[r²SCAN on HSE06 geometries] 4H-SiC, complex of Cl substituting for C and B substituting for C, 4H polytype, charge -1, spin 1/2, on the hexagonal site of C and the quasi-cubic site of C, about C1 symmetry, nucleus: B with 4 Si at 1.86 to 1.93 Å, part of the defect, 5.34 Å from the atom with the most spin (remark: in a test radical the isotropic part was over 25% off the all-electron value): isotropic ¹¹B hyperfine coupling a = 0.13 MHz, axial ¹¹B hyperfine coupling b (A∥ = a + 2b) = 0.22 MHz